Calculated properties

rock-salt europium sulfide by DFT (r2SCAN) → calculated band gap 0.00 eV; vs expt.: optical gap = 1.65 eV (rock-salt, 300 K)
Na3TlF6 (R3) by DFT (r2SCAN) → energy of formation -2.61 eV/atom
ordered Mg0.5Cd0.5Zr3Al (Cmmm) by DFT (r2SCAN) → logarithmic mean energy of the phonons that couple in r2SCAN 15.1 meV, London penetration depth without defects in r2SCAN 91 nm, coherence length without defects 123 nm, spread of the superconducting gap over the Fermi surface in r2SCAN 47 %, product of λ and the phonons' mean square energy in r2SCAN 174 meV²
BaAgCu3S3 (Cmcm) by DFT (r2SCAN) → energy of formation -0.72 eV/atom
TiCoP (Pnma) by DFT (r2SCAN) → volume 12.0 Å³/atom
Nb6AlTe (Pm-3) by DFT (r2SCAN) → density 8.27 g/cm³, energy above competing phases -7 meV/atom, cohesive energy 5.82 eV/atom, states at Fermi level 1.28 per eV per atom
MgPb2H (P4/nmm) by DFT (r2SCAN) → density 8.56 g/cm³, energy above competing phases 82 meV/atom, cohesive energy 2.47 eV/atom, states at Fermi level 0.43 per eV per atom
ordered Na0.5Li0.5Ga2 (P6/mmm) by DFT (r2SCAN) → density 4.48 g/cm³, cohesive energy 2.57 eV/atom, states at Fermi level 0.227 per eV per atom
YbTh (Pm-3m) by r²SCAN+rVV10 → energy of formation 0.09 eV/atom
NaAsF6 (R3) by DFT (r2SCAN) → electronic permittivity 1.75, lowest optical vibration at Γ 79 cm⁻¹, highest vibration at Γ, with the longitudinal shift 732 cm⁻¹
ScGeB (I41md) by DFT (r2SCAN) → calculated band gap 0.00 eV
GaSeCl (P21/m) by r²SCAN+D4 → net moment 0.00 μB/atom